Computed values

| compound | case | theory | computed band gap Eg [eV] |
|---|---|---|---|
| S2 Zr1 | 2D sheet, uniaxial ε = +1.5% along the shortest lattice translation | SCAN | 1.56 |